Crystal; Space group; Case; Theory; Remark; Result
TaNb2C3; P-3m1; neutral Ta antisite on the Nb site, 24 atoms/cell; PBE; -; density of states N(E) averaged over approximately EF ± 0.4 eV 0.342 states/eV per atom
Sc2TaNbN4; P-6m2; (11-20) surface, 7.7 Å film; AM05; doubtful: it includes the strain energy of another functional's geometry; E_surf 3.21 J/m²
Ti5NbN6; P-3m1; -; PBEsol; -; heat of formation -1.84 eV/atom
LuScY2O6; Cm; -; PBEsol; -; average electron effective mass 1.50 m₀
Hf2ZrCN2; P3m1; neutral Hf vacancy (next to 3 C and 3 N), 24-atom supercell, referenced to the pure elements; r2SCAN+SOC; doubtful: it includes the strain energy of another functional's geometry; defect formation enthalpy ΔHf 4.45 eV
titanium monohydride (TiH); Fm-3m; neutral H vacancy, hydrogen-rich, 54 atoms/cell; rev-vdW-DF2; doubtful: it includes the strain energy of another functional's geometry; defect formation enthalpy ΔHf 0.75 eV
Ti3NbB4; Pm; neutral Nb-on-Ti antisite (site 2 of 3), under -2.4% of biaxial strain in the (010) plane (on the ordered crystal's own axes), 32-atom cell; PBEsol; -; density of states N(E) averaged over approximately EF ± 0.4 eV 0.452 states/eV per atom
GaB6As; C2; neutral O interstitial defect, 32-atom supercell, referenced to the pure elements; r2SCAN+rVV10; doubtful: it includes the strain energy of another functional's geometry; defect formation enthalpy ΔHf -1.46 eV
Sn3SeTe2(10-10) surface; P-3m1; 3.8 Å slab; PBEsol; -; "average distance from each atom to its closest neighbor 2.849 angstrom; vertical distance between the film's topmost and bottommost nuclei 2.172 angstrom; minimum interatomic distance 2.795 angstrom"
Ge5Si; Cm; neutral Li interstitial, under +1.5% of biaxial strain in the (11-20) plane ({110} on the underlying cubic axes), 24-atom cell, Ge-rich; revTPSS; doubtful: it includes the strain energy of another functional's geometry; defect formation enthalpy ΔHf -0.15 eV
ZrReSi; P31m; Hf substituting for Zr, 1 in 9; PBEsol; -; density of states N(E) averaged over approximately EF ± 0.4 eV 0.266 states/eV per atom
SiSn; P1; neutral Si interstitial, silicon-rich, 24 atoms/cell; PET-OMat-S (machine-learned potential); -; defect formation enthalpy ΔHf 2.27 eV